optB88-vdW//r2SCAN+rVV10 gives the reaction O-H* + Mo(NtBu)2(NMe2)2 → O-Mo(NtBu)2(NMe2)* + HNMe2 (Mo(NtBu)2(NMe2)2 = bis(tert-butylimido)bis(dimethylamido)molybdenum) at a full inhibitor layer of (dimethylamino)trimethylsilane (bound by SiMe3(NMe2) + H* → SiC3H9* + C2H7N; 2.7 per nm²), less one molecule per cell, on amorphous Al₂O₃ with 7.2×10¹⁴ OH/cm² (1.11 nm² cell) (remark: not checked against measurements; from a constrained structure, not a true saddle; one patch of a glass that a learned potential made; the slab has a lower form; the true top may be higher) an apparent barrier (transition state vs. separated reactants) of -0.55 eV and a ΔE‡ shift of the TS level by the inhibitor (inhibited − uninhibited, best site on each) of 0.73 eV.

optB88-vdW//r2SCAN+rVV10 predicts that the reaction [O]* + Mo(CO)6 → [O]Mo(CO)5* + CO at a full inhibitor layer of butanoic acid (bound by nPrCOOH → C4H7O* + O* + ½ H2; 3.9 per nm²) on bare Mo(110) (1.54 nm² cell) (remark: not checked against measurements; an unconfirmed saddle) has an apparent barrier (transition state vs. separated reactants) of 1.34 eV and a transition-state energy relative to the adsorbed state of 1.96 eV.

r2SCAN+rVV10 gives the reaction [C4H9O3P]H* + Mo(NtBu)2(NMe2)2 → [C4H9O3P]Mo(NtBu)2(NMe2)* + HNMe2 (Mo(NtBu)2(NMe2)2 = bis(tert-butylimido)bis(dimethylamido)molybdenum) at a full inhibitor layer of butylphosphonic acid (bound by BuPO3H2 + OH* → PC4H10O3* + H2O; 3.4 per nm²), less one molecule per cell, on amorphous SiO₂ with 4.1×10¹⁴ OH/cm² (1.45 nm² cell) (remark: not checked against measurements; a lower path may exist; one patch of a glass that a learned potential made; the slab has a lower form; the top may be a constrained point on the way into the layer) an apparent barrier (transition state vs. separated reactants) of -0.62 eV.

r2SCAN+rVV10 predicts that the reaction MoCl5 → MoCl4* + Cl* at a full inhibitor layer of butylphosphonic acid (bound by BuPO3H2 → PC4H10O3* + ½ H2; 5.4 per nm²) on bare W(110) (1.48 nm² cell) (remark: not checked against measurements; an unconfirmed saddle) has an apparent barrier (transition state vs. separated reactants) of -1.02 eV and a ΔE‡ shift of the TS level by the inhibitor (inhibited − uninhibited, best site on each) of 5.74 eV.

r2SCAN+rVV10 predicts that the reaction Hf(NMe2)4 → C8H23HfN4* + H* (by C-H scission; Hf(NMe2)4 = tetrakis(dimethylamido)hafnium) at a full inhibitor layer of CF3COOH (bound by CF3COOH → C2O2F3* + ½ H2; 6.3 per nm²), less one molecule per cell, on clean (0001) surface of ruthenium (1.57 nm² cell) (remark: not checked against measurements) has an apparent barrier (transition state vs. separated reactants) of -0.02 eV, a ΔE‡ shift of the TS level by the inhibitor (inhibited − uninhibited, best site on each) of 3.56 eV and an energy of the adsorbed products relative to the separated reactants of -1.12 eV.

PBE0-D3(BJ) on r2SCAN+rVV10 geometries gives the reaction Si-O + H2O → Si-OH + H-O of one molecule with one Si-O bond in amorphous La2Si2O7 (at one 1.62 Å bond picked for a low product, with the attacked Si bonded to 4 O, and the leaving O to 1 Si and 2 La at angles of 100° and 145° to the bond) (remark: barely checked against measurements; a learned potential made the glass; other bonds change too; probably about 0.2 eV too low, to judge by coupled cluster on molecules; the search is unsure in glasses with a metal; a higher saddle may lie on the way) an energy of the activated complex relative to the free gas and the bare glass of 0.69 eV.

r2SCAN+rVV10 gives the reaction Mo(C6H6)2 → C12H11Mo* + H* (by C-H scission) on amorphous WO₃ with an OH density of 4.1 nm⁻², as a model of native W oxide (1.46 nm² cell) (remark: this method missed its lab check on barriers; a higher saddle may lie on the way; a lower path may exist; a structure isn't fully relaxed; one patch of a glass that a learned potential made; the path was followed in a higher electronic state) an apparent barrier (transition state vs. separated reactants) of 0.27 eV.

HSE06-D3(BJ)//r2SCAN+rVV10 gives the reaction MoCl5 → MoCl4* + Cl* on native copper oxide modeled as Cu₂O(100) with 5.6 bridging OH nm⁻² (1.43 nm² cell) (remark: r2SCAN+rVV10 missed its lab check on barriers; a lower path may exist; a spin crossing wasn't calculated) an apparent barrier (transition state vs. separated reactants) of -2.10 eV.